First-principles data

formula & space group & case & functional & remark & result \\
\hline
FeGa5 & I4/mcm & - & DFT-PBEsol & - & average DOS within approximately ±0.4 eV of the Fermi level 0.587 states/eV per atom; spin polarization near the Fermi level -25.98 %; modulus of rigidity (Hill average) 26.97 GPa; modulus of elasticity (Hill average) 73.63 GPa; elastic modulus C11 136.0 GPa; elastic modulus C12 48.92 GPa \\
Nb3CrC2N2 & P3m1 & AFM stacking of FM (10-10) layers & v2-sregTM & - & average DOS within approximately ±0.4 eV of the Fermi level 0.453 states/eV per atom; max. atomic spin moment ms 1.572 μ_B \\
Ta4MoRuC2N4 & Cm & +0.5% biaxial strain in the (001) plane & AM05 & - & average DOS within approximately ±0.4 eV of the Fermi level 0.433 states/eV per atom; energy relative to the unstrained structure 0.804 meV per atom; direction-averaged in-plane stress σip (positive for tension) 2.300 GPa \\
CoFe7B4 & Amm2 & at 6 GPa & DFT-PBEsol & - & average DOS within approximately ±0.4 eV of the Fermi level 0.883 states/eV per atom; spin polarization near the Fermi level -6.13 %; max. atomic spin moment ms 1.773 μ_B \\
LuCu6N8 & Fm-3m & constrained to the LuCu6O8 lattice & SCAN & doubtful: the run may have ended in a false, metastable or unconverged electronic or spin state & average DOS within approximately ±0.4 eV of the Fermi level 0.601 states/eV per atom; max. atomic spin moment ms 0.000 μ_B \\
Sn3Zn3SeTe5 & P2/m & - & MVS & - & average DOS within approximately ±0.4 eV of the Fermi level 0.214 states/eV per atom \\
Ti4Al2CN & P-31m & at 5 GPa & DFT-r2SCAN & - & average DOS within approximately ±0.4 eV of the Fermi level 0.401 states/eV per atom \\
InSnCu2 & P-3m1 & ordered P-3m1 structure with 75% unlike-atom pairs & DFT-r2SCAN & - & average DOS within approximately ±0.4 eV of the Fermi level 0.325 states/eV per atom; energy measured from that of the P-3m1 ordering with an unlike-pair fraction of 50% -2.461 meV per atom \\
NiRuAl3 & Cmmm & - & OFR2 & - & average DOS within approximately ±0.4 eV of the Fermi level 0.457 states/eV per atom \\
CoNiCu3 & Cm & +5.4% shear, axes [001] and [010] & DFT (LDA) & - & average DOS within approximately ±0.4 eV of the Fermi level 0.745 states/eV per atom; spin polarization near the Fermi level -43.07 %; max. atomic spin moment ms 1.504 μ_B \\
ZrTaGaC & P3m1 & - & TM & - & average DOS within approximately ±0.4 eV of the Fermi level 0.329 states/eV per atom \\
Zr3W3C5 & Cm & +1% biaxial strain in the (001) plane & vdW-DF-cx & - & average DOS within approximately ±0.4 eV of the Fermi level 0.384 states/eV per atom \\
ZrPtGe & Pnma & +1% biaxial strain in the (001) plane & DFT (LDA) & - & average DOS within approximately ±0.4 eV of the Fermi level 0.319 states/eV per atom \\
Y6Ru4ZnCd & P4/mmm & at 2 GPa & DFT-PBEsol & - & average DOS within approximately ±0.4 eV of the Fermi level 0.613 states/eV per atom \\
MgCu7S5Se3 & P3m1 & (0001)-plane biaxial strain: +1% & DFT-r2SCAN & - & average DOS within approximately ±0.4 eV of the Fermi level 0.765 states/eV per atom; energy relative to the unstrained structure 1.020 meV per atom; direction-averaged in-plane stress σip (positive for tension) 0.995 GPa \\
Mn3AuN & P-4m2 & (110)-plane biaxial strain: +3% & DFT-r2SCAN & - & average DOS within approximately ±0.4 eV of the Fermi level 0.410 states/eV per atom; max. atomic spin moment ms 3.869 μ_B; direction-averaged in-plane stress σip (positive for tension) 6.628 GPa \\